DFT results

BCl3 in solid form, P63/m phase, molecular solid, 2 formula units in each primitive cell / rev-vdW-DF2 / d_avg(B–Cl): 1.745 Å / shortest intermolecular Cl···Cl distance: 3.62 Å / nearest Cl–B distance between neighboring molecules: 3.92 Å